{"compound": "chlorinated monoclinic HfO2(-111), with 2.3 terminal Cl and 6.9 bridging Cl per nm²", "system": "one impact of a neutral 50 eV Ar atom, incident along the normal, aimed at a point 0.1 Å from the highest Hf atom, on a line that passes 0.10 Å from Hf at the top and 1.27 Å from O 1.5 Å below the top, slab at 0 K, depths below the host's highest atom, negative above it", "method": "r2SCAN molecular dynamics", "remark": "one trajectory, not a mean", "projectile depth position (t = 0.8 fs) [Å]": -4.77, "projectile depth position (t = 5 fs) [Å]": -4.12, "projectile depth position (t = 9.2 fs) [Å]": -3.47, "projectile depth position (t = 13.4 fs) [Å]": -2.82, "projectile depth position (t = 17.8 fs) [Å]": -2.17, "projectile depth position (t = 22.7 fs) [Å]": -1.54}
{"compound": "tantalum diboride", "space_group": "#191", "system": "vacancy-mediated Mn diffusion, on Ta's site, paired with a vacancy of Ta", "method": "optB86b-vdW on r2SCAN geometries", "local magnetic moment on Mn in the transition state [μ_B]": 1.37}
{"compound": "gaseous Hf(NHtBu)(OMe)3⁻", "system": "doublet, anion of: (tert-butylamido)trimethoxohafnium", "method": "ωB97X-D3(BJ)", "remark": "the ion is at best metastable", "Hirshfeld charge q(Hf) [e]": 0.46, "Hirshfeld fragment charge, NH-t-Bu [e]": -0.33, "lowest Hirshfeld charge on a single methoxo ligand [e]": -0.41, "most positive Hirshfeld partial charge on a single methoxide ligand [e]": -0.34, "Hirshfeld spin density on Hf": 0.68, "Hirshfeld spin population on the t-BuNH ligand": 0.04}
{"compound": "InGaZnO4", "space_group": "P2/m", "system": "W on In's site next to interstitial O, with its cations ordered, on the In site with 6 O neighbours at a mean 2.19 Å, net spin 0 μB at charge +1 and 1 μB at charge 0, in a metastable form at charge +1", "method": "DD-r2SCAN + one-dimensional multiphonon theory with HSE06 coupling", "remark": "other routes probably dominate; such values missed their lab check badly, and real capture can be far faster", "σn(T = 300 K) for direct multiphonon capture of an electron at a defect of charge +1 [cm²]": 1.3e-13}
{"compound": "monoclinic (P21/c) Hf0.5Zr0.5O2 with Sc on 9.38% of the cation sites and P on 9.38% of the cation sites", "system": "stress-free, one quasi-random Hf13Zr13Sc3P3O64 cell", "method": "r2SCAN+rVV10", "Sc effective coordination number": 5.8, "average bond length of Sc [Å]": 2.106, "Hf effective coordination number": 6.3, "average bond length of Hf [Å]": 2.107, "Zr effective coordination number": 6.4, "average bond length of Zr [Å]": 2.128}
{"compound": "adsorbed PH3 on the hydroxylated (001) surface of monoclinic ZrO2, with 7.5 bridging OH groups per nm²", "system": "coverage 0.93 per nm², intact", "method": "r2SCAN+rVV10", "net Bader charge of the adsorbate [e]": 0.07, "VL shift upon adsorption [eV]": -0.48}
{"compound": "zirconium silicate", "space_group": "#141", "system": "Br interstitial, in the lowest form on its migration path", "method": "HSE06", "remark": "a rival form or path lies close; not checked against measurements", "relaxation volume for q = +1, EF at the VBM [Å3]": 15.3, "relaxation volume for q = +1, EF at the CBM [Å3]": 19.7}
{"compound": "In–N bond cleavage in In(NH2)2(NH3)-NHIn(NH2)2(NH3) (a cluster model of InN) by HCl in aqueous solution", "system": "3 further explicit waters, etchant at 1 mol/L, its parts already together, a path on which the metal first binds the new group", "method": "ωB97M-V/SMD//B3LYP-D4", "remark": "this method missed its lab check; the metal has fewer neighbors than in many solids, so may react far more easily than its film; the metal may hold too few waters; ωB97M-V's barriers on metals are below measured ones; forms with a further bridge, which can be much lower, were left out", "gas-phase electronic component of the free-energy barrier at 25 °C [kJ mol⁻¹]": 103.1, "continuum solvation term of the activation Gibbs energy ΔG‡ at 25 °C [kJ mol⁻¹]": -32.7, "ΔZPE term of the free-energy barrier ΔG‡ at 25 °C [kJ mol⁻¹]": -5.2, "ΔH_therm contribution to ΔG‡(25 °C) [kJ mol⁻¹]": 0.3, "contribution of the entropy of activation to ΔG‡ at 25 °C (−TΔS‡) [kJ mol⁻¹]": -0.7}
{"compound": "hydroxylated α-Al2O3(0001) surface with 15.3 bridging OH groups per nm²", "system": "Cl atom (in Cl2Hf; bonded to Hf; one of 2 alike) of the adsorbed product of the step O-H* + O-HfCl3* → (O)2HfCl2* + HCl (earlier: HfCl4 binds at O-H and loses Cl as HCl), coverage 0.73 per nm²", "method": "r2SCAN on r2SCAN+rVV10 geometries", "remark": "the product may have lower forms", "atoms-in-molecules (AIM) charge on Cl in the ground state [e]": -0.72, "q_Bader(Cl) with the core hole (hole charge included) [e]": 0.06, "adsorbate Bader electron gain in the core-hole state (overstates charge transfer)": 0.23, "initial-state Cl 2p3/2 CLS range over like atoms (max − min) [eV]": 0.24}
{"compound": "β-silicon nitride", "space_group": "#176", "system": "complex formed by a substitutional Ge impurity at the Si site and a substitutional Ge impurity at the Si site, charge -1, spin 1/2, about C1 symmetry, nucleus: Si with 4 N at 1.65 to 1.74 Å, 3.02 Å from the atom with the most spin", "method": "HSE06", "remark": "this charge is never the stable one; the isotropic part lacks core polarization", "²⁹Si HFC Axx (principal value of smallest magnitude) [MHz]": -36.9, "²⁹Si principal hyperfine coupling constant (intermediate in magnitude) [MHz]": -37.0, "largest-magnitude principal value of the ²⁹Si hyperfine tensor [MHz]": -50.0}
{"compound": "Hf at the Σ11 (332)[1-10] symmetric tilt grain boundary in bcc Mo", "system": "substituting on the most compressed Mo site, one solute atom per 0.93 nm²", "method": "r2SCAN", "remark": "this method missed its lab check", "E_seg relative to a substitutional site in bulk Mo (negative if bound) [eV]": 0.24}
{"compound": "single Ag adatom on monolayer WS2", "method": "PBEsol", "remark": "the same calculation in r2SCAN+rVV10 missed its lab check on barriers", "adatom migration barrier for hopping in the most favourable direction [eV]": 0.068}
{"compound": "glassy CaMgSi2O6", "system": "one H2 molecule, at one cell's bottleneck, in a ring of 1 Ca, 2 Mg, 2 Si and 5 O atoms, centred 1.73 Å from the nearest atom of the undisturbed glass, closest contact H to O 1.81 Å", "method": "r2SCAN+rVV10", "remark": "a learned potential made the glass", "jump length across the barrier [Å]": 4.1, "net displacement of the most displaced host atom in the barrier-crossing event [Å]": 0.2, "single-hop migration barrier from the shallower site (coarser settings) [eV]": 0.98, "migration energy Em for that individual jump from its deeper side, computed with coarser settings [eV]": 1.31}
{"compound": "complex of one oxygen vacancy and 2 hydrogen atoms near the interface of orthorhombic-phase Hf0.5Zr0.5O2(100) on amorphous Al2O3", "system": "0.7 Å into the amorphous Al2O3 from interface 1", "method": "HSE06", "remark": "one site in one model; a lower structure may be missing; the passivant doesn't stay bonded at the defect; not checked against measurements", "binding energy (positive if bound) relative to 2 free H atoms (Fermi level at the VBM of orthorhombic Hf0.5Zr0.5O2) [eV]": 9.87}
{"compound": "zirconium interstitial in amorphous TiB2", "system": "relaxed from the largest voids, mean over sites", "method": "r2SCAN", "remark": "this method missed its lab check; a learned potential made the glass; single hops understate the barrier to diffusion", "migration barrier of the lowest-energy single hop, relative to its starting site [eV]": 3.27}
{"compound": "β-gallium oxide", "system": "substitutional S impurity at the O site, on the O site with 3 Ga neighbours at a mean 1.91 Å, net spin 0 μB at charge +4 and 1 μB at charge +3, in a metastable form at charge +4", "method": "HSE06", "remark": "it has rearranged away from the named sites; the same atoms are lower as another defect; a lower electronic state was found; one charge is never the lowest (negative U); one vibration describes it poorly; from an extrapolated curve; such barriers missed their lab check, and real ones can be far lower", "classical barrier to electron trapping by the defect in charge state +4, from configuration-coordinate curves [eV]": 0.01, "Marcus barrier for conduction-band electron capture by the +4 charge state [eV]": 0.02}
{"compound": "amorphous SiO2 network averaging 1/6 OH group per Si atom (model stoichiometry Si36O75H6)", "system": "reaction Si-OH + H2S → Si-SH + H2O of one molecule with one Si-OH bond, at one 1.62 Å bond picked as typical, with the attacked Si bonded to 4 O, and the leaving O to 1 H and 1 Si at an angle of 114° to the bond", "method": "r2SCAN+rVV10", "remark": "the glass is a bond-switching model", "calculated zone-center band gap of the bare supercell before adding the molecule [eV]": 6.12, "calculated zone-centre energy gap of the cell before the neighbouring molecule reacts [eV]": 4.83, "calculated cell bandgap at the Γ point after the reaction [eV]": 4.83}
{"compound": "amorphous In-Ga-Zn oxide (In:Ga:Zn = 1:4:1)", "system": "O atom (neighbours Ga at 1.83 Å (which has 4 O), Ga at 1.87 Å (5 O), Ga at 2.01 Å (6 O)), defect-free, quenched sample 2, 1 eV broadening, energy scale calibrated to ZnO's measured peak", "method": "r2SCAN with a full core hole", "remark": "not checked against measurements; a learned potential made the glass", "cross section at the 1st of 2 maxima in the O K-edge NEXAFS spectrum [Mb]": 1.40, "absolute height of the 2nd of 2 peaks in the oxygen K-edge absorption spectrum [Mb]": 0.68}
{"compound": "substitutional Nb on the Mo site in amorphous MoN", "system": "mean over sites", "method": "RPBE on r2SCAN geometries", "remark": "not checked against measurements; a learned potential made the glass", "formation energy of the substitutional atom, bulk Nb and Mo references [eV]": -1.06}
{"compound": "low-cristobalite SiO2(101) carrying 4.9 single (Q³) SiOH groups per 100 Å²", "system": "reaction Mg-O-H* + InMe3 → Mg-O-InMe2* + CH4 (next cycle's ligand exchange; following O-H* + MgCp2 → O-Mg(C5H5)* + CpH and then O-Mg(C5H5)* + H2O → O-Mg(OH)* + CpH; the grafted Mg is bonded to two O and one OH of the surface), 1.63 nm² cell", "method": "r2SCAN+rVV10", "remark": "the reference surface relaxed to a lower form; the starting fragment isn't quite the equation's; charges from the smooth valence density", "Bader partial charge q of the O reaction center in the transition state [e]": -1.33, "Bader partial charge q of the H reaction center in the transition state [e]": 0.47, "Bader partial charge q of the In reaction center in the transition state [e]": 1.37, "Bader partial charge q of the C reaction center in the transition state [e]": -0.29}
{"compound": "cobalt", "space_group": "#194", "system": "cleavage along a (0001) plane doped with Ca at Co sites, 4.78 Ca per nm² or 1 per 4 primitive cells of the plane, neutral cell, cut between atomic planes 1.98 Å apart", "method": "PBEsol", "cleavage stress σ at an opening of 2.2 Å (unrelaxed) [GPa]": 5.83}
{"compound": "Al7BN8", "space_group": "Cm", "system": "Co on Al's site, an ordered alloy, on the 4b site with 4 N neighbours at a mean 1.90 Å", "method": "HSE06", "remark": "this method missed its lab check on levels", "PL band width W(300 K) for electron capture by the 0 state [eV]": 0.60}
{"compound": "gas-phase oxidative addition Ir(Me-amd)(CO) + H2 → IrH2(Me-amd)(CO)", "system": "Me-amd: N,N'-dimethylacetamidinate", "method": "ωB97X-D3(BJ)", "entropy of reaction at 298 K and 1 bar [J/(mol K)]": -121.8, "ZPE correction to ΔH_rxn [kJ mol⁻¹]": 17.8}
{"compound": "a-In-Ga-O (cation ratio In:Ga = 3:1)", "system": "Ga atom (bonded to 4 O; 3.91 Å from the defect) at an O vacancy holding one H (charge +1; as H on metal; the missing O was bonded to 3 In; nearest metals In at 2.2 Å, In at 2.5 Å, In at 2.6 Å, In at 2.8 Å and Ga at 3.0 Å)", "method": "HSE06 on r2SCAN geometries", "remark": "such values missed their lab check; a learned potential made the glass", "C_Q (e²qQ/h) of ⁷¹Ga [MHz]": 12.5}